Compound  Space group  System  Method  Remark  Result
ordered HgSe<sub>0.5</sub>Te<sub>0.5</sub>  P3m1  (11-20) facet, 8.8 Å film  DFT (r2SCAN)  doubtful: it includes the strain energy of another functional's geometry  surface energy per unit area 0.09 J/m²
Li<sub>8</sub>S<sub>3</sub>O  Pm-3m  -  DFT (PBE)  -  mass per unit volume 1.717 g/cc; average nearest-neighbor distance 2.262 Å; unit-cell edge length a 5.454 Å; average distance d<sub>avg</sub> from O to the 8 nearest atoms 2.211 Å; average distance d<sub>avg</sub> from S to the 8 nearest atoms 2.416 Å